First-principles data

Q: What does PBEsol give for Sc$_8$Li$_3$Mg (Cm) (remark: doubtful: the cell and its end members may not have kept one structure)?
A: The mixing energy relative to Sc$_2$Mg and Sc$_2$Li in the Cmcm structure is 3.906 meV per atom.

Q: What does LDA give for Sc4LiMg (P-1) (remark: doubtful: it includes the strain energy of another functional's geometry)?
A: The mixing energy relative to Sc$_2$Mg and Sc$_2$Li in the Cmcm structure is 0.203 meV per atom.